DFT results

According to DFT-r2SCAN, Ni(C) in β-SiC (neutral charge state) has a displacement of Ni from the lattice site of 0.30 Å.
According to DFT-r2SCAN, Ni(B) in c-BN (neutral defect with 3 unpaired electrons) has a displacement of Ni from the lattice site of 0.00 Å.